Task: estimate the r2SCAN on HSE06 geometries result for a complex of Sn at the Hf position and Si at the Hf position in monoclinic hafnia (charge -1, spin 1/2, about C1 symmetry, nucleus: O with 1 Si at 1.67 Å and 2 Hf at 2.35 to 2.45 Å, 2.86 Å from the atom with the most spin) (remark: this charge is never the stable one; in a test radical the isotropic part was over 25% off the all-electron value).
Answer: isotropic ¹⁷O hyperfine coupling a -57.2 MHz and axial ¹⁷O hyperfine coupling b (A∥ = a + 2b) -4.74 MHz

Task: estimate the DD-PBE0 on HSE06 geometries result for a complex of the H interstitial and Hf at the Al position in α-aluminum oxide (charge +1, spin 1/2, about C1 symmetry, nucleus: O with 1 H at 1.78 Å and 4 Al at 1.89 to 2.01 Å, 1.78 Å from the atom with the most spin) (remark: this charge is never the stable one).
Answer: isotropic ¹⁷O hyperfine coupling a -59.9 MHz, axial ¹⁷O hyperfine coupling b (A∥ = a + 2b) -18.8 MHz, quadrupole coupling eQVzz/h of ¹⁷O 1.63 MHz and net spin on the atom (in its Voronoi cell) 0.106 electrons